Crystal; Symmetry; Case; Theory; Remark; Result
Rb5Cl4I; C2/m; -; mTASK; -; calculated band gap 8.53 eV
(100) V5Si surface; Cmmm, #65; t_film = 4.1 Å; GGA-PBEsol; -; surface energy 2.59 J/m²
(010) Sr2Ni2As2N surface; C2/m, #12; t_film = 7.9 Å; r2SCAN+rVV10; -; surface energy 1.18 J/m²
ScGe; Cmcm, #63; As(Ge) defect, 12.5% As-doped; BEEF-vdW; -; density of states within about 0.4 eV of the Fermi level 0.497 states/eV per atom
NaNiAsO4; R-3, #148; Cl(O) defect (3-fold site), substituted fraction x = 1/24; HSE06; doubtful: the cell isn't fully relaxed; "calculated widest gap near the Fermi level 1.936 eV; calculated gap between filled and empty levels 1.936 eV; net spin moment of the cell 11 μB; largest spin moment on one atom 1.759 μB"
Sn5S6Se4; Cm, #8; Cl(Se) defect (site 3 of 4), substituted fraction x = 1/8; r2SCAN+D3(BJ); -; substitution energy -0.65 eV
Ba3CaMg4Bi8; I4mm, #107; -; r²SCAN; -; energy of mixing from BaMgBi2 and CaMgBi2 in the P4/nmm structure 6.140 meV/atom
Sr3Lu4O9; R32, #155; -; BEEF-vdW; doubtful: it includes the strain energy of another functional's geometry; formation energy -3.29 eV per atom
Ca2NiTe4O10Cl2; P-1, #2; V(Cl)× defect, 38-atom simulation cell, with respect to the elemental phases; r2SCAN+rVV10; doubtful: it includes the strain energy of another functional's geometry; formation energy 3.51 eV
(110) FePd2Zn surface; P4/mmm, #123; t_film = 7.8 Å; WC; doubtful: it includes the strain energy of another functional's geometry; surface energy 2.02 J/m²
scheelite HfGeO4; -; Re(Hf) defect, substituted fraction x = 1/10; r²SCAN; -; "net spin moment of the cell 1 μB; largest spin moment on one atom 0.628 μB"
Zr2SiGe; Pmc21, #26; -; r²SCAN; -; density of states within about 0.4 eV of the Fermi level 0.281 states/eV per atom
CsKSeF6; P312, #149; Li(i)× defect, 27-site supercell; MGGAC; -; "net spin moment of the cell 0.999 μB; largest spin moment on one atom 0.196 μB"
Si4C; Imm2; As substituting for Si (site 2 of 5), 1 in 40; r2SCAN+SOC; doubtful: it includes the strain energy of another functional's geometry; substitution energy 1.35 eV
Ca2MgTl4Al2; C2/m, #12; -; BEEF-vdW; doubtful: it includes the strain energy of another functional's geometry; energy of mixing from Ca3Tl4Al2 and Mg3Tl4Al2 in the C2/m structure -14.22 meV/atom
K2SiAs2; Ibam, #72; Al(Si) defect, substituted fraction x = 1/10; GGA-PBEsol; -; substitution energy -0.04 eV